Calculated properties

formula  case  theory  remark  C_Q (e²qQ/h) of ¹¹⁵In [MHz]  asymmetry parameter of the nuclear quadrupole interaction
amorphous InGaZnO4 of low density (5.24 g/cm³)  In atom (bonded to 6 O; 2.55 Å from the defect) at an O vacancy holding two H (charge +2; as one H on metal and a hydroxyl; the missing O was bonded to 1 In, 1 Ga and 1 Zn; nearest metals Ga at 1.6 Å, Zn at 2.0 Å, Zn at 3.0 Å, In at 3.0 Å and In at 3.6 Å)  r2SCAN  such values missed their lab check, which had only other elements; a learned potential made the glass  -239  0.75